Q: What does r2SCAN meta-GGA give for BaBi(SeO3)2Cl (Cmc21)?
A: The average volume of barium atoms by Bader partitioning is 23.8 Å3, the average volume of bismuth atoms by Bader partitioning is 18.8 Å3, the average volume of selenium atoms by Bader partitioning is 14.1 Å3, the average volume of chlorine atoms by Bader partitioning is 30.0 Å3 and the average volume of oxygen atoms by Bader partitioning is 14.0 Å3.

Q: What does r2SCAN+rVV10 give for monoclinic C16H15NO5 (P2_1, no. 4)?
A: The average volume of carbon atoms by Bader partitioning is 9.5 Å3, the average volume of hydrogen atoms by Bader partitioning is 6.1 Å3, the average volume of oxygen atoms by Bader partitioning is 15.9 Å3 and the average volume of nitrogen atoms by Bader partitioning is 11.3 Å3.

Q: What does HSE06 hybrid DFT give for NaTiVS4 (Cm)?
A: The calculated energy band gap is 1.05 eV.

Q: What does r2SCAN meta-GGA give for tetragonal Zn4Pd15Nb (P4/mmm, no. 123)?
A: The bare intraband plasma frequency ħω_p is 3.56 eV, the smallest eigenvalue of the unscreened plasma frequency tensor is 2.26 eV, the localized surface plasmon resonance quality factor −ε_1/ε_2 at 633 nm is 0.29, the solar absorptance α_s (opaque) is 35 %, the fraction of daylight transmitted by a 10-nm-thick film is 20 % and the spectral extent of optical hyperbolicity is 0.00 eV.

Q: What does r2SCAN+rVV10 give for monoclinic Ga2Ba4O (P2_1/m, no. 11)?
A: The mean atoms-in-molecules (AIM) charge on Ba is 1.09 e, the mean atoms-in-molecules (AIM) charge on Ga is -1.46 e and the mean atoms-in-molecules (AIM) charge on O is -1.46 e.

Task: estimate the r2SCAN meta-GGA result for orthorhombic Al4PtMg (Cmcm, no. 63).
Answer: E_f -0.47 eV atom⁻¹

Task: estimate the r2SCAN+rVV10 result for hexagonal PtY6Te2 (P-62m, no. 189).
Answer: local magnetic moment on Pt 0.05 Bohr magnetons

Q: What does r2SCAN meta-GGA give for orthorhombic thallium oxyfluoride (TlOF) (Pnma, no. 62)?
A: The calculated energy band gap is 0.83 eV.